B3 magnesium telluride, -1% [001] uniaxial strain by DFT (r2SCAN) (remark: without LO-TO splitting) → highest zone-center phonon 239 cm⁻¹; vs expt.: unstrained MgTe (phase not stated): zone-centre TO phonon = 235 cm⁻¹ (300 K, Raman spectroscopy)